r2SCAN+SOC predicts that the (0001) surface of Ta3W4Mo2 [P-3m1] (16.5 Å film) has a density of states within about 0.2 eV of the Fermi level of 0.640 states/eV per atom.

HSE06 gives Li4SnPbS4Se2 [Cm] a theoretical band gap of 2.29 eV.